Crystal & System & Theory & Remark & Result \\
\hline
slab model of the orthorhombic Pca21 HfO₂ (101) surface (free-standing, 8 cation layers) & biaxially strained by -1.5%, positive and negative faces capped with OH⁻ and H⁺ respectively, 1 of each per 35 Å² cell, polar axis [001] & one-shot HSE06 on r²SCAN+rVV10 orbitals and geometries & not checked against measurements; sensitive to the arrangement of H; the k-mesh can miss a band edge & ionisation energy (polarization's positive face) 6.93 eV; ionisation energy (polarization's negative face) 6.81 eV; electron affinity (polarization's positive face) 1.48 eV; electron affinity (polarization's negative face) 1.36 eV; theoretical band gap (counting any surface states) 5.5 eV \\
slab model of the monoclinic ZrO₂ (1̄01) surface (P21/c, free-standing, 8 cation layers) & surface loading of 4 H₂O for every 35 Å² of each face & r²SCAN+rVV10 & not checked against measurements; some molecules are loosely bound and turn easily; sensitive to the arrangement of H; the k-mesh can miss a band edge & ionisation energy (mean of both faces) 6.29 eV; electron affinity (mean of both faces) 2.07 eV; theoretical band gap (counting any surface states) 4.2 eV \\